ReSTe [P-6m2] (at 4 GPa) was studied in PBE+D3(BJ), where its relative volume variation equals -6.914 %.
rhombohedral La2CoNi [R3m, No. 160] (at a pressure of 2 GPa) was studied in PBE, where its relative volume variation equals -5.371 %.